Computed values

Calculations on face-centred cubic rhodium (100) surface beneath a thin melt-quenched tantalum layer (layer areal density 26 atoms/nm², average of 2 samples, 116 Å² in-plane cell) with r²SCAN + Boltzmann transport (remark: this method missed its lab check; a learned potential made the layer; so thin a layer can crystallize, which makes the result depend on the cell) yield a diffuseness 1 - p of electron scattering (share of drift momentum lost, 0 if specular) of 0.749 and an added resistivity times thickness per surface of a thick film of 4.99 μΩ cm nm.
Calculations on Si–C bond cleavage in Si(CH₂SiH₃)₂F-CH₂SiH₃ (SiC or SiCO cluster model) via acid hydrolysis with H₃O⁺ in water (adduct-free direct pathway, 1 M etchant, 3 added explicit waters) with r²SCAN-D4/SMD//B3LYP-D4 (remark: this method missed its lab check; no saddle was found, so a constrained structure stands in for it; probably too high, as the hydronium must stay beside the bond) yield a Gibbs energy of the second transition state relative to the separated reactants (Si-O forms, Si-C breaks and H transfer, 25 °C) of 162.3 kJ/mol.
With B2GP-PLYP-D3(BJ)//ωB97X-D3(BJ), we obtain for gaseous SnF3 (name: tin trifluoride) (remark: not checked against measurements) a vertical ionization energy of 11.21 eV, an adiabatic ionization energy of 10.16 eV, a vertical electron affinity of 3.55 eV, an adiabatic electron affinity of 4.19 eV and an anion vertical detachment energy of 4.67 eV.
With transition-state theory on optB88-vdW//r²SCAN+rVV10, we obtain for the reaction F* + HfCl4 → Cl* + HfFCl3 on a-Si₃N₄ with 4.3 F/nm² and 4.3 NH/nm² (1.16 nm² supercell, gas pressure 10 Pa) (remark: r2SCAN+rVV10 missed its lab check on sticking probabilities; its edge-sharing tetrahedra may be unusually reactive; one patch of a glass that a learned potential made; the slab has a lower form) a log10 of the net rate per site in s⁻¹, ignoring competing reactions (150 °C) of -3.5, a log10 of the net rate per site in s⁻¹, ignoring competing reactions (250 °C) of -3.0, a log10 of the net rate per site in s⁻¹, ignoring competing reactions (350 °C) of -2.6 and a log10 of the net rate per site in s⁻¹, ignoring competing reactions (450 °C) of -2.4.
Calculations on an O atom (bonded to 3 In and 1 Ga; to 4 In and 1 Ga without the defect; 3.21 Å from the defect) at an O vacancy holding two H (charge 0; as two H on metals; the missing O was bonded to 4 In; nearest metals In at 2.1 Å, In at 2.2 Å, In at 2.6 Å, In at 2.6 Å and In at 3.5 Å) in amorphous In-Ga mixed oxide with a molar In-to-Ga ratio of 2:1 with LAK on r²SCAN geometries (remark: such values missed their lab check; a learned potential made the glass) yield a quadrupole coupling C_Q of ¹⁷O of 1.86 MHz.
With PBE0-D3(BJ), we obtain for gaseous Ni(CO)3(PEt3) a dipole moment of 4.59 D, a HOMO energy of -6.27 eV, a calculated HOMO-LUMO gap of 5.83 eV, a zero-point energy of 591.7 kJ/mol, a standard entropy at 298 K of 585 J/(mol K) and a harmonic wavenumber of the strongest infrared band of 2094 cm-1.
Calculations on Hf at the Ti position in tetragonal lead titanate (using elemental reference phases for the atomic chemical potentials) with hybrid DFT (HSE06) (remark: a hybrid suits this metal reservoir poorly; not checked against measurements) yield a formation energy with Fermi level in mid gap of -0.70 eV, a most stable charge with Fermi level in mid gap of 0.00 e and a formation energy with Fermi level at valence band top (charge 0) of -0.70 eV.
Calculations on BF2 adsorbed on Mo(321) precovered with 23.4 B per nm² (1.11 nm² cell) with rev-vdW-DF2 (remark: the layer has a lower arrangement that the search missed) yield a shortest bond from adsorbate B to surface B of 1.74 Å and a F-B bond length within the adsorbate of 1.33 Å.
With HSE06 on r²SCAN geometries, we obtain for an O atom (bonded to 4 Zn; 3.38 Å from the defect) at an O vacancy (charge +2; the missing O was bonded to 1 Ga and 3 Zn; nearest metals Zn at 1.9 Å, Zn at 2.4 Å, Ga at 2.8 Å, Zn at 3.0 Å and Zn at 3.1 Å) in non-crystalline In–Ga–Zn oxide with [In]:[Ga]:[Zn] = 1:3:6 (remark: such values missed their lab check; a learned potential made the glass) a quadrupole coupling C_Q of ¹⁷O of 1.69 MHz.
Calculations on Hf₀.₅Zr₀.₅O₂ in the tetragonal P42/nmc structure with Al replacing 6.25% of the cations, charge-balanced by vacancies on 1.56% of the O sites (epitaxially strained to the (001) plane of the polar phase at -1% biaxial strain, in its own lowest-energy orientation, single Hf₁₅Zr₁₅Al₂O₆₃ SQS) with HSE06 on r²SCAN+rVV10 geometries (remark: not checked against measurements) yield a calculated band gap (counting any defect levels) of 5.72 eV.
With DFT (r2SCAN), we obtain for F at the O position next to an O-site vacancy in monoclinic zirconia in P2₁/c, #14 (lowest-energy structure taken separately for each charge) (remark: not checked against measurements) a relaxation volume (charge 0) of 0.2 Å³.
With DFT (r2SCAN), we obtain for AlN with 41.7% cation-site Sc doping in the layered-hexagonal (h-BN-type) phase, layers held planar (in-plane lattice fixed to that of wurtzite (0001) at +3% biaxial strain, one Al₂₈Sc₂₀N₄₈ special quasirandom structure) (remark: not checked against measurements) a lattice constant a of 3.406 Å and a lattice constant c of 4.385 Å.